Calculated properties

According to HSE06+D3, CdI2-type HfS2 has a net magnetic moment of 0.00 μB/atom.
According to hybrid DFT (HSE06), calcite-type GaBO3 in R-3c has a calculated least direct gap of 6.31 eV.
At the DFT (r2SCAN) level, Ta3O6N in Cm shows a volume of 13.8 Å³/atom.
At the HSEsol level, Y7CdIn8Te16 in No. 166 shows a density of 5.99 g/cm³ and an energy above competing phases of 48 meV/atom.
At the r2SCAN+rVV10 level, the (011) face of Ag2GeTeS2 in No. 44 (remark: may be polar) shows a surface energy of 0.57 J/m2.
According to r2SCAN, against HSE06's band edges, a Hf dopant on a Zr site (HfZr) in orthorhombic PbZrO3 has a defect's donor level, below the conduction-band bottom of 3.57 eV, a defect's acceptor level, above the valence-band top of 3.81 eV, a defect's deepest level, from the nearer band edge of 0.29 eV, a peak of the defect's emission of 2.66 eV and a defect's classical barrier to capture of 2.17 eV.
At the DFT (r2SCAN) level, the (01-11) surface of Pd2CuGa6 in P-3m1 shows a surface energy of 0.95 J/m2.
According to r2SCAN+rVV10, Li2CdGeSe4 in No. 31 has a bulk modulus of 37 GPa.